DFT results

Compound	Symmetry	Case	Method	Remark	Result
hexagonal ZrWCrC	P6̄m2	-	PBEsol+DMFT	-	largest lasting moment of a d shell in the paramagnet 0.384 μB; largest instantaneous moment of a d shell 1.947 μB; mass enhancement of the quasiparticles 1.180
orthorhombic Fe₂PtPd	Pmmm	-	PBEsol+DMFT	-	largest lasting moment of a d shell in the paramagnet 2.632 μB; largest instantaneous moment of a d shell 2.837 μB
monoclinic Fe₂Cu₄SeS₃	Cm	-	PBEsol+DMFT	-	largest lasting moment of a d shell in the paramagnet 0.558 μB; largest instantaneous moment of a d shell 1.829 μB; mass enhancement of the quasiparticles 1.426
hexagonal RhCo₃	P6̄m2	-	PBEsol+DMFT	-	largest lasting moment of a d shell in the paramagnet 0.808 μB; largest instantaneous moment of a d shell 1.655 μB; mass enhancement of the quasiparticles 2.170
tetragonal MnAu₉Ni₂	P4/mmm	-	PBEsol+DMFT	-	largest lasting moment of a d shell in the paramagnet 3.837 μB; largest instantaneous moment of a d shell 3.909 μB
rhombohedral FeCo₄Ga₃	R3̄m	-3% biaxial strain parallel to (0001), zero out-of-plane strain	PBEsol+DMFT	-	largest lasting moment of a d shell in the paramagnet 2.482 μB; largest instantaneous moment of a d shell 2.707 μB
orthorhombic Cr₂PtB₂	Immm	-	PBEsol+DMFT	not the ground state	largest lasting moment of a d shell in the paramagnet 0.519 μB; largest instantaneous moment of a d shell 2.071 μB; mass enhancement of the quasiparticles 1.483
monoclinic Pt₂Zr₂MoWS₁₂	C2	-	PBEsol+DMFT	-	largest lasting moment of a d shell in the paramagnet 2.014 μB; largest instantaneous moment of a d shell 2.501 μB